Computed values

With DFT-PBEsol, we obtain for In5AlSb6 (indium aluminum antimonide) [P3m1, No. 156] an average volume per atom of 33.7 Å^3/atom. With DFT-r2SCAN, we obtain for Cr3Co4 intermetallic [I4/mmm, No. 139] a calculated bandgap of 0.00 eV. With DFT-PBEsol, we obtain for Sn4SSe2Te [R3m, No. 160] (with the lattice vectors of Ge4SSe2Te) (remark: doubtful: it relaxed to a cell whose proportions differ from the given one's by over 8%) a density of states N(E) averaged over approximately EF ± 0.2 eV of 0.107 states/eV per atom. With MACE-MPA-0 (machine-learned potential), we obtain for Ti3Cu2Ga3 intermetallic [P-62m, No. 189] a lowest zone-center optical phonon frequency (negative if imaginary) of 103.6 1/cm.